Simulation summary

Calculations on an antipolar o-HfO2 (010) film (Pbca, freestanding, 2 cation layers thick) (Miller indices referred to a 10.0 × 5.2 × 5.0 Å cell, clean surface) with r2SCAN on r2SCAN+rVV10 geometries (remark: not checked against measurements; the film left that phase as it relaxed, and what it became depends on the search) yield a slab energy in excess of the bulk crystal divided by the total area of both surfaces of 1.465 J/m², a ΔE vs. bulk monoclinic (P21/c) of 1193.6 meV per cation and a vacuum-level difference ΔE_vac between the two sides (absolute value) of 0.00 eV.
With r2SCAN on r2SCAN+rVV10 geometries, we obtain for a free-standing (111) film of 6 cation layers cut from polar orthorhombic (Pca21) ZrO2 (polar axis c, bare) (remark: not checked against measurements; includes the effect of the field from its faces' net charge) a slab energy in excess of the bulk crystal divided by the total area of both surfaces of 1.375 J/m² and a ΔE vs. bulk monoclinic (P21/c) of 377.3 meV per cation.
Calculations on a t-Hf0.5Zr0.5O2 (112) slab in vacuum (P42/nmc, 8 cation layers) (indexing basis (a, b, c) = (3.6, 3.6, 5.2) Å, interleaved Hf and Zr planes, ε∥ = -3% (biaxial), both faces bare) with HSE06 on r2SCAN+rVV10 geometries (remark: not checked against measurements; the film left that phase as it relaxed, and what it became depends on the search) yield a slab excess energy over the equally strained bulk, divided by the combined area of both faces of 1.370 J/m², a total energy referenced to the zero-strain bulk monoclinic phase (space group P21/c) of 552.0 meV per cation and a vacuum-level difference ΔE_vac between the two sides (absolute value) of 0.00 eV.